| compound | symmetry | functional | rms displacement along one axis at 298 K (Sr) [Å] | rms displacement along one axis at 298 K (Ca) [Å] | rms displacement along one axis at 298 K (Y) [Å] | rms displacement along one axis at 298 K (S) [Å] |
|---|---|---|---|---|---|---|
| Y4CaSrS8 | R3m | r2SCAN+rVV10 | 0.119 | 0.113 | 0.105 | 0.112 |